| crystal | space group | expt. | method | result |
|---|---|---|---|---|
| SrNi₂(PO₄)₂ | #148 | - | r²SCAN+U | spacing between the uppermost valence band and the next one of like spin 0.00 eV |
| Ga₄SnTe₇ | #7 | - | r²SCAN+rVV10 shifted to the HSE06 gap | index of refraction for a-polarized light (589 nm) 3.48; n (E ∥ b, λ = 589 nm) 3.56; n(589 nm, E ⊥ ab) 3.80 |
| Nb₄CoP | #124 | density 8.2 g/cm³ (Nb4CoSi type, X-ray density, X-ray diffraction) | r2SCAN | shear modulus of elasticity 109 GPa; E-modulus 278 GPa; Poisson's ratio (μ) 0.27; density 8.18 g/cm3; bulk modulus B 204 GPa; universal anisotropy index A^U 0.00 |
| Hf₄N₃ | #12 | - | r2SCAN | density of states at the Fermi energy 0.38 per eV per atom |
| GaAsO₄ | #109 | - | r2SCAN | me* 0.27 m₀ |
| CuGaRhS₄ | #91 | - | r2SCAN | distance between the nearest copper and sulfur atoms 2.27 Å; distance between the nearest rhodium and sulfur atoms 2.35 Å; distance between the nearest gallium and sulfur atoms 2.42 Å |
| SrCo₂Si | #194 | - | r2SCAN | density of states at the Fermi energy 0.23 per eV per atom |
| Ba₂RhPaO₆ | #225 | - | r2SCAN | energy above hull (E_hull) 0.0 meV/atom; cohesive energy Ec 6.23 eV/atom; density 7.88 g/cm3; DFT+SOC formation energy -2.952 eV/atom |